Computed values

Calculations on C on Si's site next to a vacancy of Si in diamond cubic Si (Fd-3m) (charge -1, spin 1/2, about Cs symmetry, nucleus: Si with 4 Si at 2.36 Å, 3.8 Å from the atom with the most spin) with PBEsol on HSE06 geometries yield a net spin on the atom (in its Voronoi cell) of 0.035 electrons.